DFT results

crystal; symmetry; system; theory; density of states within about 0.4 eV of the Fermi energy [states/eV per atom]
Y2RuIr3Si4 (yttrium ruthenium iridium silicide); P-4m2; Ge_Si defect (site 2 of 3), 1 in 16; DFT-PBEsol; 0.497
Y5AgS4; C2/m; -; v2-sregTM; 0.487
Nb12MoAl3; Pmmm; neutral Nb vacancy (site 1 of 5), 32-atom cell; HISS; 0.766
AuTlSb (gold thallium antimonide); Pna21; Va_Tl^{0} defect (site 2 of 2), 24-atom cell; rev-vdW-DF2; 0.332